At the r2SCAN+U level, Ag2Co3F8 (C2/m) shows a calculated least direct gap of 2.21 eV.

At the r2SCAN level, NiIr3 (Cmmm, orthorhombic) shows a states at Fermi level with spin-orbit coupling of 0.98 per eV per atom and a cohesive energy with spin-orbit coupling of 5.90 eV/atom.

According to r2SCAN, Mn6GaGe (P-6m2, hexagonal) has a magnetisation of 0.61 T and a spin polarisation at Fermi level of -32 %.

At the r2SCAN level, Rb2CaCeO4 (P2/m, monoclinic) shows a calculated least direct gap of 2.50 eV.

At the r2SCAN level, LaScZn (P4/nmm) shows a resistivity times mean free path along worst axis of 25.3 ×10⁻¹⁶ Ω m².

At the r2SCAN level, Ca2Pd3 (Immm) shows a permittivity at 633 nm (ε1) of 2.1 and a permittivity at 633 nm (ε2) of 12.

At the r2SCAN+U level, MgTiV(PO4)3 (Cc, monoclinic) shows a volume of 12.0 Å³/atom.

At the r2SCAN+U+rVV10 level, Cu2NpCl6 (P21/c, monoclinic) shows an electrons per atom (filled shells, Cu 3d) of 9.8, a band centre from the valence band top (filled shells, Cu 3d) of -1.35 eV, an electrons per atom (filled shells, Np 6d) of 2.1, an electrons per atom (filled shells, Np 5f) of 3.9, a band centre from the valence band top (filled shells, Np 5f) of -0.90 eV and an electrons per atom (filled shells, Cl 3p) of 5.4.

According to r2SCAN, LiScW2O8 (C2/c) has a distance to the next valence band of 0.00 eV.

At the r2SCAN+rVV10 level, La6Si2AsI3 (C2/m) shows a calculated band gap of 0.00 eV.

According to r2SCAN+SOC, D019 Fe3Ge (P63/mmc, hexagonal) has a magnetic anisotropy constant of -1.10 MJ/m³, a magnetic anisotropy energy of -0.11 meV per magnetic atom and a spin magnetisation of 1.82 T. In the lab, Fe3Ge (P63/mmc) shows a saturation moment per atom of 1.65 μB (hexagonal D0_19 (ε), 0 K).

According to r2SCAN, Sc2AuSe (Cmcm, orthorhombic) has a width of hyperbolic range of 0.00 eV and a mean interband ε2 from 800 to 2500 nm of 26.

According to r2SCAN, Sc2SnO2 (I4/mmm) has an electrons per atom (filled shells, O 2p) of 4.9 and a band centre from the Fermi level (filled shells, O 2p) of -5.19 eV.

At the r2SCAN+rVV10 level, SbTeSe (C2/m, monoclinic) shows a bulk modulus of 26 GPa.

At the r2SCAN+rVV10 level, CaPb2SnSe4 (P2/m) shows a calculated band gap of 0.27 eV.

According to r2SCAN, DyMgSn (I4/mmm) has a states at the Fermi level per eV per atom of its element (Dy 5d) of 0.60, a states at the Fermi level per eV per atom of its element (Sn 5s) of 0.011 and a states at the Fermi level per eV per atom of its element (Sn 5p) of 0.23.

At the r2SCAN+rVV10 level, Rb2CaCdBr6 (P21/c, monoclinic) shows a quadrupole coupling size (Ca) of 0.256 MHz, a highest NQR line (Ca) of 0.052 MHz, a field gradient Vzz (Cd) of 0.67 ×10²¹ V/m² and a field gradient's asymmetry (Cd) of 0.76.

According to r2SCAN, PdCuAu2 (Fm-3m) has a unscreened plasma energy of free electrons of 7.18 eV, a plasmonic quality −ε1/ε2 at 633 nm of 0.66, a sunlight absorbed by an opaque piece of 30 %, a daylight through a 10 nm film of 34 % and a mean interband ε2 from 800 to 2500 nm of 14.

At the r2SCAN+rVV10 level, Tl5AuCl4 (I4/m, tetragonal) shows a nearest neighbours (Tl–Au) of 2.98 Å and a nearest neighbours (Tl–Cl) of 3.10 Å.

At the r2SCAN+rVV10 level, C9H20Cl4N4O2Si (P21, monoclinic) shows a mean Bader basin volume (N) of 11.8 Å³, a mean Bader basin volume (H) of 6.0 Å³, a mean Bader basin volume (Si) of 3.7 Å³, a mean Bader basin volume (C) of 9.2 Å³, a mean Bader basin volume (O) of 14.9 Å³ and a mean Bader basin volume (Cl) of 31.1 Å³.

At the r2SCAN level, La2NiIrZn4 (Amm2, orthorhombic) shows a permittivity at 633 nm (ε1) of 3.3 and a permittivity at 633 nm (ε2) of 19.

At the r2SCAN level, Th6TcIn2 (P-62m) shows an electrons per atom (filled shells, Th 6d) of 2.9, a band centre from the Fermi level (filled shells, Th 6d) of -1.58 eV, an electrons per atom (filled shells, Th 5f) of 0.4, a band centre from the Fermi level (filled shells, Th 5f) of -1.03 eV, an electrons per atom (filled shells, Tc 4d) of 6.1 and a band centre from the Fermi level (filled shells, Tc 4d) of -1.95 eV.

At the r2SCAN level, Sc2Mg3 (R-3m, rhombohedral) shows a nearest neighbours (Mg–Mg) of 3.21 Å and a nearest neighbours (Sc–Mg) of 3.21 Å.

According to r2SCAN+rVV10, ordered FrI0.25Cl0.75 (Cmmm, orthorhombic) has a calculated least direct gap of 4.17 eV, a calculated band gap with spin-orbit coupling of 3.89 eV and a calculated least direct gap with spin-orbit coupling of 3.89 eV.